Simulation summary

Q: What does DFT-r2SCAN give for 19H-silicon carbide (-0.5% (10-10) biaxial strain)?
A: The strain energy E_s is 0.968 meV/atom and the half-trace of the in-plane stress tensor (compression negative) is -2.935 GPa.

Task: estimate the PBE+D3(BJ) result for ordered CdS0.5Se0.5 [P3m1, No. 156] (-2.4% (0001) biaxial strain).
Answer: strain energy E_s 9.593 meV/atom and half-trace of the in-plane stress tensor (compression negative) -2.057 GPa